Computed values

[PET-OMat-S (machine-learned potential)] MoHfN2 (Imm2, No. 44), -1.5% [100] uniaxial strain, lateral dimensions fixed: E_strain = 3.421 meV per atom, uniaxial normal stress (compression negative) = -6.610 GPa